DFT results

Compound  Case  Theory  Remark  Result
single Ni atom on freestanding monolayer 1H-MoSe$_2$ with a V_Mo defect  -  rev-vdW-DF2 on r2SCAN+rVV10 geometries  the same calculation in r2SCAN+rVV10 missed its lab check  E$_{bind}$ at the most favourable binding site, free-atom reference, positive when bound 7.04 eV; energy of the transition state for crossing the sheet, with the free atom as zero -6.88 eV; energy of the lowest-energy site referenced to the adatom on the pristine sheet -4.03 eV; E$_{TS}$ for penetration vs. adatom on the pristine sheet -3.87 eV
aqueous conversion of [RuF6(H2O)] (pentagonal bipyramidal, triplet) to [RuF6] (octahedral, triplet)  balanced with H2O(l)  LC-ωPBE-D3(BJ)/SMD//B3LYP-D4 with no outer waters  not checked against measurements  change in standard Gibbs free energy at 25 °C 5.8 kJ mol⁻¹
gas-phase reaction Ga(NH2)2(NMe2) → Ga(NH2)(NMe2) + NH2  -  CCSD(T)//PBE0-D3(BJ)  not checked against measurements  BDE_298 377.4 kJ mol⁻¹
tausonite (strontium titanate)  P$_{O}$  r2SCAN with HSE06 band edges  this method missed its lab check on levels  zero-phonon line for hole capture in charge state -1 2.31 eV; relaxation energy E$_{rel}$ (hole capture, initial charge -1) 0.78 eV; mean phonon energy of the q → q + 1 hole-capture transition with q = -1 62 meV; lower limit on the Huang–Rhys factor for hole capture by a center of charge -1 12.5; classical barrier ΔE$_b$ for non-radiative hole capture in the -1 charge state 0.76 eV; luminescence band width at 300 K for capture of a hole by the defect with charge -1 0.57 eV